Computed values

When a carbon-on-oxygen substitution (C_O) in c-In2O3 (charge +3, spin 1/2, about C1 symmetry, nucleus: In with 5 O at 2.09 to 2.14 Å, 3.64 Å from the atom with the most spin) is calculated with r²SCAN on HSE06 geometries (remark: this charge is never the stable one; the isotropic part lacks core polarization), the Fermi contact hyperfine parameter a of ¹¹⁵In is 86.7 MHz and the ¹¹⁵In dipolar hyperfine coupling T (A∥ = A_iso + 2T) is 0.82 MHz.